First-principles data

formula & system & functional & remark & H–C distance between the reacting atoms in the transition state [Å] & La–N distance between the reacting atoms in the transition state [Å] & N–H distance between the reacting atoms in the transition state [Å] & shortest of 5 reacting La–C distances in the TS geometry [Å] & longest of 5 reacting La–C distances in the TS geometry [Å] \\
\hline
amorphous HfO$_2$ surface with an OH density of 6.7 nm⁻² & reaction [C6H5N]H* + LaCp3 → [C6H5N]La(C5H5)2* + CpH (LaCp3 = tris(cyclopentadienyl)lanthanum) at a full inhibitor layer of aniline (bound by aniline + OH* → C6H6N* + H2O; 4.2 per nm²), less one molecule per cell,, 1.19 nm² periodic slab model & r2SCAN+rVV10 & one patch of a glass that a learned potential made & 1.20 & 2.75 & 1.70 & 2.96 & 3.19 \\